- ZnIn5S8 in F-43m: r²SCAN incompressibility 69 GPa
- Nb4SiC3 in P63/mmc: r²SCAN intrinsic (phonon-limited) resistivity along the easy transport direction at 300 K 36.76 uOhm cm
- RbCdInAs2 in P3m1, no spin: r2SCAN+rVV10 volumetric mass density 5.32 g cm⁻³, cohesive energy per atom 2.67 eV atom⁻¹, electronic density of states at the Fermi level N(EF) 0.022 per eV per atom
- BaCdO2 in Pnma: r²SCAN rigidity modulus 40 GPa, modulus of elasticity 105 GPa
- hexagonal dysprosium oxide: the Bethe-Salpeter equation (on r2SCAN's bands) lowest singlet exciton binding energy from the Bethe–Salpeter equation 0.581 eV, exciton singlet–triplet splitting 228.8 meV, oscillator strength of the first bright exciton along its strongest polarization direction 1.66 per nm³, total oscillator strength f_tot of the first bright exciton 0.55 per nm³, energy difference ΔE between the first non-dark singlet state and the lowest singlet state 42 meV, energy of the first bright exciton relative to the lowest singlet exciton 42 meV
- V(PO4)F in C2/c: r2SCAN+rVV10 (remark: the magnetic order is undecided) largest atom-resolved magnetic moment 0.81 μ_B, magnetization 0.15 T, min(E_non-FM) − EFM 2 meV per magnetic atom
- MgSiN2 in Pna21, temperature: 300: Boltzmann equation in PET-MAD, on a structure that the potential relaxed and DFT didn't proportion of lattice thermal conductivity due to interband phonon tunnelling at 300 K (Boltzmann transport, machine-learned interatomic potential) 0.69 %, Γ_4ph/Γ_total of heat-carrying modes (300 K, BTE, ML potential) 2.2 %, phonon mean free path at which the normalized cumulative κL reaches 0.5 (BTE with an MLFF, T = 300 K) 178.1 nm, κph(300 K) along a from Boltzmann transport with a machine-learned force field 46.40 W/(m·K), bb component of the lattice thermal conductivity tensor at 300 K (BTE with MLIP force constants) 49.54 W/(m·K), c-axis lattice thermal conductivity at 300 K from the Boltzmann transport equation with a machine-learned potential 49.48 W/(m·K)
- VWO4 in Pbcn: r2SCAN+U net magnetization 0.5 μ_B/atom
- CaBi2Se4 in Pnma: r²SCAN incompressibility 50 GPa
- Bi3MoO7 in C2: HSE calculated VBM–CBM gap 2.0 eV
- NaGaO2 (sodium gallate) in R-3m: r2SCANh enthalpy of formation -2.1 eV atom⁻¹
- CaPd5Ge in P4/mmm: r²SCAN minimum over directions of the r2SCAN phonon-limited resistivity ρ at 300 K 7.60 uOhm cm, r2SCAN electrical resistivity anisotropy ratio (max/min) 1.08, ρph(77 K) from Ziman's formula with r2SCAN 1.42 uOhm cm, temperature coefficient of resistivity (TCR) due to electron-phonon scattering at 300 K 0.355 % per K, r2SCAN Drude scattering time τ at 300 K 32.8 fs, r2SCAN plasma frequency 4.33 eV
- defect chalcopyrite cadmium gallium selenide: r2SCAN+rVV10 rigidity modulus 21 GPa, modulus of elasticity 55 GPa
- Er4O4S3 in Amm2: r2SCAN+rVV10 rigidity modulus 54 GPa, modulus of elasticity 140 GPa
- MgRuSn2 in Cmcm: r²SCAN net magnetization 0.0 μ_B/atom
- SnGeSe2 in Pmc21: phonons at Γ and the response to a field (r2SCAN+rVV10) static dielectric constant εs (AMSET input) 27.3, effective polar optical phonon energy 20 meV
- SrCu3Si2 in P6/mmm, spin-orbit: if heavy: r²SCAN r2SCAN logarithmically averaged phonon energy ħω_log, with the spin-orbit coupling correction if any 16.0 meV, clean-limit λL (r2SCAN, SOC-corrected where applicable) 43 nm, clean-limit coherence length (r2SCAN, with any SOC correction) 372 nm, superconducting gap variation across the Fermi surface (r2SCAN, SOC-corrected where applicable) 77 %, λep⟨(ħω)²⟩ 246.1 meV²
- Pd2ZrIn in Fm-3m, (110) surface: r²SCAN surface energy per unit area 1.4 J/m2
- BaSrZrSnO6 in F-43m: r2SCAN+rVV10 incompressibility 169 GPa
- Mg2PdSn in F-43m: r²SCAN volumetric mass density 6.11 g cm⁻³, cohesive energy per atom 3.00 eV atom⁻¹, electronic density of states at the Fermi level N(EF) 0.283 per eV per atom
- ordered Zr4.5Ti0.5In in Pmmm: GGA-PBEsol ω_log 12.9 meV, intrinsic London penetration depth 81 nm, intrinsic coherence length ξ0 37 nm, superconducting gap anisotropy on the Fermi surface 19 %, λep⟨(ħω)²⟩ 182 meV²
- RbLi6NbO6 in R-3m, (10-11) surface: r²SCAN (remark: may be polar) surface energy per unit area 1.0 J/m2
- RbC3O3 (rubidium rhodizonate) in C2/m: r2SCAN+rVV10 rigidity modulus 12 GPa, modulus of elasticity 32 GPa
- Zn2TeS in Cm, (40-1) surface: r2SCAN+rVV10 (remark: may be polar) surface energy per unit area 0.6 J/m2
- SrZn4O5 in P3m1: r²SCAN volumetric mass density 5.32 g cm⁻³, ΔE vs. competing phases 158 meV/atom, cohesive energy per atom 3.92 eV atom⁻¹
- Fe7Ti5O18 in P1: r2SCAN+U net magnetization 0.7 μ_B/atom
- Ca2In2O5 in Pnma: r²SCAN enthalpy of formation -2.4 eV atom⁻¹
- SrNi4O8 in C2/m: r2SCAN+U with the gap of HSE06, with independent particles film extinction coefficient at 365 nm 0.18, 365 nm refractive index (RI) of the film 3.02
- MoSb14O24 in P1: r2SCANh calculated VBM–CBM gap 4.0 eV
- K2LiNbSe4 in Fddd: HSE calculated VBM–CBM gap 2.6 eV
- Ta2W3Re2 in I4/mmm, spin-orbit: if heavy: Ziman's formula (on r2SCAN's electron-phonon coupling, with PBEsol's spin-orbit correction) r2SCAN phonon-limited temperature coefficient of resistivity α at 300 K with any correction for spin-orbit coupling 0.361 % per K
- D019 La3Al: r²SCAN volume 31 Å³/atom